First-principles data

amorphous LaAlO3, reaction La-O + HBr → La-Br + H-O of one molecule with one La-O bond, at one 2.36 Å bond picked as typical, with the attacked La bonded to 8 O, and the leaving O to 4 La at angles of 106°, 106° and 112° to the bond, in the product; r²SCAN+rVV10 (remark: a learned potential made the glass; other bonds change too; the molecule falls apart with no barrier; the attacked bond doesn't fully break); distance between the attacked La and the leaving O: 2.51 Å; d(La–Br) between the attacked atom and the Br from the molecule: 3.34 Å; distance between the attacking molecule's bromine and the transferring hydrogen: 3.05 Å; separation between the departing oxygen and the hydrogen being transferred: 1.02 Å